HSE06 on r2SCAN geometries predicts that an O atom (of a hydroxyl; neighbours Zn at 2.09 Å (which has 4 O), In at 2.28 Å (6 O), In at 2.52 Å (6 O); H at 0.977 Å; 0.98 Å from the defect) at interstitial H (charge +1; as a hydroxyl; nearest metals Zn at 2.4 Å, Zn at 2.6 Å, In at 2.7 Å, Ga at 3.0 Å and In at 3.0 Å) in amorphous InGaZnO4 (cooled at 270 K/ps) (remark: such values missed their lab check; a learned potential made the glass; includes a lasting rearrangement of the glass; the sign means little, as η is near 1) has a ¹⁷O quadrupole coupling constant (C_Q) of -4.99 MHz and an EFG asymmetry parameter η of 0.96.